Simulation summary

compound; symmetry; theory; result
SrMgSi3; I-4m2; DFT-r2SCAN; "density of states within about 0.2 eV of the Fermi level 0.286 states/eV per atom; Drude plasma energy (mean over directions) 4.580 eV; Drude plasma energy (in the basal plane) 4.948 eV; Drude plasma energy (along c) 3.735 eV; resistivity times mean free path, ρλ (mean over directions) 19.62 10⁻¹⁶ Ω m²; resistivity times mean free path, ρλ (in the basal plane) 17.98 10⁻¹⁶ Ω m²"
LuNiF6; R-3; PET-OMat-S (machine-learned potential); volume 15 Å³/atom
Cd2 Mg2 Te5 Zn1; R3m, No. 160; DFT-r2SCAN; bulk modulus 40 GPa
MoSi2-type TaNi2; -; MACE-MPA-0 (machine-learned potential); highest zone-centre vibration of the computed cell 214.9 cm⁻¹